DFT results

## bare (010) surface of NiSi (space group Pnma, b < a and b < c), Co atom (bonded to 4 C and Co) of intact adsorbed dicobalt hexacarbonyl tert-butylacetylene, coverage = 0.44/nm2
RPBE ΔSCF on r2SCAN+rVV10 geometries results
remark: its lab check passed, but had no case like this; the thin slab distorts; the surface is metastable, as it has a lower form; partly dissociated, with a bond stretched by over 18%; its calibration, in a metal, may not carry over; a bond of the surface opens; less sure for a transition metal in a compound
Co 2p3/2 BE (vs. E_F, one-point calibration to experiment): 779.78 eV

## bare Co(0001) surface, surface Co atom (bonded to 9 Co, and to Cl and Al of the adsorbate; level with the adsorbate-free surface's top heavy atom) beside intact adsorbed AlMe2Cl, coverage = 1.19/nm2
PBEsol ΔSCF on r2SCAN+rVV10 geometries results
remark: its lab check passed, but had no case like this; partly dissociated, with a bond stretched by over 18%; its calibration, in a metal, may not carry over; at best metastable, as a reacted form is lower; about the mean of a spin-split line
Co 2p3/2 BE (vs. E_F, one-point calibration to experiment): 778.18 eV

## bare Al(111), Co atom (in C11H10Co2O5; bonded to 5 C, and to Al of the surface) of the adsorbed product of the step CCTBA → CO* + C11H10Co2O5* (CCTBA dissociates at its Co-C bond), coverage 0.91 per nm²
r2SCAN ΔSCF on r2SCAN+rVV10 geometries results
remark: its lab check passed, but had no case like this; its calibration, in a metal, may not carry over; the product may have lower forms; less sure for a transition metal in a compound
Co 2p3/2 BE (vs. E_F, one-point calibration to experiment): 780.41 eV

## bare Cu(111) surface, Co atom (bonded to 3 C and N, and to 3 Cu of the surface) of intact adsorbed Co(CO)3(NO), coverage = 1.14/nm2
r2SCAN ΔSCF on r2SCAN+rVV10 geometries results
remark: its lab check passed, but had no case like this; its calibration, in a metal, may not carry over; less sure for a transition metal in a compound
Co 2p3/2 BE (vs. E_F, one-point calibration to experiment): 779.60 eV

## bare Mo(110) surface, Co atom (in C11H10Co2O5; bonded to 4 C and Co, and to 2 Mo of the surface) of the adsorbed product of the step CCTBA → CO* + C11H10Co2O5* (CCTBA dissociates at its Co-C bond), coverage = 0.89/nm2
RPBE ΔSCF on r2SCAN+rVV10 geometries results
remark: its lab check passed, but had no case like this; its calibration, in a metal, may not carry over; the product may have lower forms; less sure for a transition metal in a compound
Co 2p3/2 BE (vs. E_F, one-point calibration to experiment): 779.01 eV

## adsorbate-free (111) surface of CoSi2 with Si/Co/Si as its top three atomic layers, surface Co atom (bonded to 7 Si, and to Hf of the adsorbate; 0.6 Å below the adsorbate-free surface's top heavy atom; one of 3 alike) beside reacted HfI4 (split into HfI3 (on Co and Si) and I (on Co and Si)), coverage = 0.91/nm2
r2SCAN ΔSCF on r2SCAN+rVV10 geometries results
remark: its lab check passed, but had no case like this; its calibration, in a metal, may not carry over; other products may be lower
Co 2p3/2 BE (vs. E_F, one-point calibration to experiment): 778.45 eV

## bare TiN(100), Co atom (in C11H10Co2O5; bonded to 5 C and Co) of the adsorbed product of the step CCTBA → CO* + C11H10Co2O5* (CCTBA dissociates at its Co-C bond), coverage 0.86 per nm²
RPBE ΔSCF on r2SCAN+rVV10 geometries results
remark: its lab check passed, but had no case like this; its calibration, in a metal, may not carry over; the product may have lower forms; a charge-transfer final state, so the main line may lie higher; less sure for a transition metal in a compound
Co 2p3/2 BE (vs. E_F, one-point calibration to experiment): 780.15 eV

## bare RuAl(110), Co atom (bonded to 4 C and Co, and to Ru and Al of the surface) of intact adsorbed dicobalt hexacarbonyl tert-butylacetylene, coverage 1.00 per nm²
RPBE ΔSCF on r2SCAN+rVV10 geometries results
remark: its lab check passed, but had no case like this; partly dissociated, with a bond stretched by over 18%; its calibration, in a metal, may not carry over; at best metastable, as a reacted form is lower; less sure for a transition metal in a compound
Co 2p3/2 BE (vs. E_F, one-point calibration to experiment): 778.69 eV